First-principles data

Q: What does scalar-relativistic r2SCAN give for a free pair of neutral hydrogen and tin atoms (lowest-energy electronic state found)?
A: The highest occupied molecular orbital energy at a separation of 0.05 Å is -5.77 eV, the highest occupied molecular orbital energy at a separation of 0.07 Å is -5.75 eV, the highest occupied molecular orbital energy at a separation of 0.1 Å is -5.72 eV, the highest occupied molecular orbital energy at a separation of 0.125 Å is -5.71 eV, the highest occupied molecular orbital energy at a separation of 0.15 Å is -5.70 eV and the highest occupied molecular orbital energy at a separation of 0.2 Å is -5.69 eV.

Task: estimate the scalar-relativistic r2SCAN result for a free pair of neutral copper and lutetium atoms (lowest-energy electronic state found).
Answer: highest occupied molecular orbital energy at a separation of 0.8 Å -4.26 eV, highest occupied molecular orbital energy at a separation of 0.9 Å -4.26 eV, highest occupied molecular orbital energy at a separation of 1 Å -4.10 eV, highest occupied molecular orbital energy at a separation of 1.1 Å -3.96 eV, highest occupied molecular orbital energy at a separation of 1.2 Å -3.82 eV and highest occupied molecular orbital energy at a separation of 1.3 Å -3.68 eV

Task: estimate the scalar-relativistic r2SCAN result for a free pair of neutral lithium and bromine atoms (lowest-energy electronic state found).
Answer: highest occupied molecular orbital energy at a separation of 0.8 Å -4.44 eV, highest occupied molecular orbital energy at a separation of 0.9 Å -4.32 eV, highest occupied molecular orbital energy at a separation of 1 Å -4.19 eV, highest occupied molecular orbital energy at a separation of 1.1 Å -4.40 eV, highest occupied molecular orbital energy at a separation of 1.2 Å -4.98 eV and highest occupied molecular orbital energy at a separation of 1.3 Å -5.58 eV

Task: estimate the scalar-relativistic r2SCAN result for a free pair of neutral zinc and rhenium atoms (lowest-energy electronic state found).
Answer: highest occupied molecular orbital energy at a separation of 2.4 Å -3.66 eV and highest occupied molecular orbital energy at a separation of 2.6 Å -4.20 eV